{"formula": "PbBi2Te2", "sg": "P-3m1", "case": "wavelength: 350, thickness: 10", "xc": "PBEsol", "reflectivity R(λ = 350 nm) [%]": 78, "plasmonic quality factor −ε1/ε2 at 350 nm": 2.09, "perceptual lightness L*": 90, "a* (+ red, − green)": 0.00, "CIE b*": -1, "C* value in CIELAB colour space": 1}